Computed values

Crystal & Space group & System & Theory & Remark & Result & experiment \\
\hline
InAlO3 & No. 161 & +2% (0001) biaxial strain & PBE & - & E_strain 10.71 meV/atom; average in-plane stress (σxx + σyy)/2 (tensile > 0) 8.216 GPa & - \\
InGaMgO4 & R3m & - & CHGNet 0.3.0 (machine-learned potential) & - & volume 12.1 Å^3/atom & - \\
LiAsSe2 & No. 166 & - & PBEsol & without LO-TO splitting & highest optical phonon frequency at Γ 278 1/cm & - \\
6H-SiC & - & initialized in form 1 of P63mc & RPBE & doubtful: it includes the strain energy of another functional's geometry & total energy with respect to the P3m1 structure -0.47 meV/atom & - \\
cinnabar (HgS) & P3221 & - & LDA (VWN) & - & theoretical band-gap energy 1.09 eV & band gap 2.0 eV (hexagonal, 300 K) \\
SnGeO4 & No. 65 & +1% (001) biaxial strain & rigid-ion Morse (force field) & - & E_strain 3.064 meV/atom; average in-plane stress (σxx + σyy)/2 (tensile > 0) 4.552 GPa & - \\
Rb2SBr3I3 & R3m & +3% shear strain between [0001] and [1-100] & PBE0@PBE & - & theoretical band-gap energy 2.16 eV & - \\
Ti2TaVS8 & Cmm2 & - & PBE+U & - & DOS within ~0.4 eV of EF 0.284 states/eV per atom; spin polarization near the Fermi level 32.67 %; largest on-site spin moment 1.724 Bohr magnetons & - \\